Simulation summary

SrCaCe₂As₄ (space group P2/m) by r2SCAN+rVV10 => n(Ce 5d) per atom summed over filled states 2.3, n(Ce 4f) per atom summed over filled states 1.0, occupied Ce 4f band center relative to the valence band maximum -0.49 eV, n(As 4s) per atom summed over filled states 1.6, occupied As 4s band center relative to the valence band maximum -9.28 eV, n(As 4p) per atom summed over filled states 4.1
TlCdMnCl₅ (space group C2/c) by r2SCAN+U+rVV10 => n(Tl 6s) per atom summed over filled states 2.0, occupied Tl 6s band center relative to the valence band maximum -2.77 eV, n(Tl 6p) per atom summed over filled states 0.7, n(Cd 4d) per atom summed over filled states 10, occupied Cd 4d band center relative to the valence band maximum -7.02 eV, n(Mn 3d) per atom summed over filled states 5.2
C₁₄H₁₄BrNO₅ (space group P2₁) by r2SCAN+rVV10 => n(N 2p) per atom summed over filled states 1.9, occupied N 2p band center relative to the valence band maximum -8.62 eV, n(Br 4p) per atom summed over filled states 5.0, occupied Br 4p band center relative to the valence band maximum -2.50 eV
NbPt2 (space group Immm) by r2SCAN => n(Nb 4d) per atom summed over filled states 4.1, Nb 4d-band center vs. EF (occupied states) -2.96 eV, n(Pt 5d) per atom summed over filled states 8.9, Pt 5d-band center vs. EF (occupied states) -3.76 eV
Cs₂RbGdF₆ (space group P2₁/c) by r2SCAN => n(Cs 5p) per atom summed over filled states 5.9, occupied Cs 5p band center relative to the valence band maximum -5.32 eV, n(Rb 4p) per atom summed over filled states 6.0, occupied Rb 4p band center relative to the valence band maximum -7.31 eV, n(Gd 5d) per atom summed over filled states 1.0, occupied Gd 5d band center relative to the valence band maximum -1.91 eV
ScPdAuZn (space group F4̄3m) by r2SCAN => n(Sc 3d) per atom summed over filled states 1.9, Sc 3d-band center vs. EF (occupied states) -2.72 eV, n(Pd 4d) per atom summed over filled states 9.4, Pd 4d-band center vs. EF (occupied states) -3.20 eV, n(Au 5d) per atom summed over filled states 9.6, Au 5d-band center vs. EF (occupied states) -5.29 eV
BaAg₆Ge₂ (space group P4/mmm) by r2SCAN => n(Ge 4p) per atom summed over filled states 3.4, Ge 4p-band center vs. EF (occupied states) -2.58 eV
C₄H₁₆N₁₀O₆S (space group P1̄) by r2SCAN+rVV10 => n(C 2p) per atom summed over filled states 1.9, occupied C 2p band center relative to the valence band maximum -7.31 eV, n(H 1s) per atom summed over filled states 0.4, occupied H 1s band center relative to the valence band maximum -8.55 eV, n(O 2p) per atom summed over filled states 4.9, occupied O 2p band center relative to the valence band maximum -4.45 eV
Hf2Fe2CoRhAl2 (space group P-4m2) by r2SCAN => n(Hf 5d) per atom summed over filled states 3.2, occupied Hf 5d band center relative to the valence band maximum -2.86 eV, n(Fe 3d) per atom summed over filled states 7.0, occupied Fe 3d band center relative to the valence band maximum -1.40 eV, n(Co 3d) per atom summed over filled states 7.9, occupied Co 3d band center relative to the valence band maximum -2.03 eV
Cs2KPaS4 (space group P2/m) by r2SCAN+rVV10 => n(Cs 5p) per atom summed over filled states 6.0, occupied Cs 5p band center relative to the valence band maximum -8.20 eV, n(K 3p) per atom summed over filled states 6.0, occupied K 3p band center relative to the valence band maximum -12.42 eV, n(Pa 6d) per atom summed over filled states 2.7, n(Pa 5f) per atom summed over filled states 1.7
CoInNbS₃ (space group P2₁/m) by r2SCAN => n(Co 3d) per atom summed over filled states 7.7, Co 3d-band center vs. EF (occupied states) -2.43 eV, n(In 5s) per atom summed over filled states 1.7, In 5s-band center vs. EF (occupied states) -3.80 eV, n(In 5p) per atom summed over filled states 1.0, n(Nb 4d) per atom summed over filled states 4.0
CaSc₂Ni₉ (space group R3̄m) by r2SCAN => n(Sc 3d) per atom summed over filled states 1.9, Sc 3d-band center vs. EF (occupied states) -2.41 eV, n(Ni 3d) per atom summed over filled states 8.9, Ni 3d-band center vs. EF (occupied states) -2.03 eV